Within PBEsol, GaNaK2As2 (Ibam) (-3% (001) biaxial strain, out-of-plane dimension fixed) is found to have a strain-induced change in total energy of 9.774 meV per atom and a ⟨σ∥⟩ (tension positive) of -1.992 GPa. Within PBEsol, In3AlNSb3 (R3m) ((0001) biaxial strain, ε = -1.2%) is found to have a strain-induced change in total energy of 2.618 meV per atom and a ⟨σ∥⟩ (tension positive) of -1.297 GPa. Within r2SCAN, Ba3Si4 (P42/mnm) ((110) biaxial strain, ε = +1.5%) is found to have a strain-induced change in total energy of 2.941 meV per atom and a ⟨σ∥⟩ (tension positive) of 1.055 GPa. Ga2InN3 (P63mc) (+1% [11-20] uniaxial strain) was studied in GFN1-xTB (tight binding), where its strain-induced change in total energy equals 0.510 meV per atom and its stress along the uniaxial loading direction (positive for tension) equals 1.144 GPa. SiO2 (Pccn) (+1.6% biaxial strain in the (100) plane, other dimensions held) was studied in Tersoff (force field), where its strain-induced change in total energy equals 5.027 meV per atom and its ⟨σ∥⟩ (tension positive) equals 3.338 GPa. InCuI4 (P-3m1) (+2.4% (0001) biaxial strain, out-of-plane dimension fixed) was studied in PBE+D3(BJ), where its strain-induced change in total energy equals 6.861 meV per atom and its ⟨σ∥⟩ (tension positive) equals 1.359 GPa. Within MACE-MPA-0 (machine-learned potential), Mn2As (P4/nmm) (-2.4% uniaxial strain along [110]) is found to have a strain-induced change in total energy of 4.326 meV per atom and a stress along the uniaxial loading direction (positive for tension) of -4.082 GPa. Within PET-OMAD-S (machine-learned potential), LiZnP (F-43m) (+2% biaxial strain in the (001) plane) is found to have a strain-induced change in total energy of 5.219 meV per atom and a ⟨σ∥⟩ (tension positive) of 2.706 GPa. Within r2SCAN+rVV10, ordered In0.5Al0.5P (P-4m2) (uniaxially strained by +1% along [001], zero transverse strain) is found to have a strain-induced change in total energy of 0.803 meV per atom and a stress along the uniaxial loading direction (positive for tension) of 1.141 GPa. Within r2SCAN, spinel silicon nitride ((001) biaxial strain, ε = -1.5%) is found to have a strain-induced change in total energy of 7.522 meV per atom and a ⟨σ∥⟩ (tension positive) of -9.984 GPa. Within r2SCAN, LuTa3O9 (P21/m) (-2.25% biaxial strain in the (100) plane, other dimensions held) is found to have a strain-induced change in total energy of 16.72 meV per atom and a ⟨σ∥⟩ (tension positive) of -9.550 GPa. Al2Ru (I4/mmm) ((001) biaxial strain, ε = +1%) was studied in optB88-vdW, where its strain-induced change in total energy equals 2.656 meV per atom and its ⟨σ∥⟩ (tension positive) equals 2.896 GPa.